ordered Sn0.25Si0.375Ge0.375 [Cm, monoclinic] by Hartree-Fock+SOC => volume 25 A^3/atom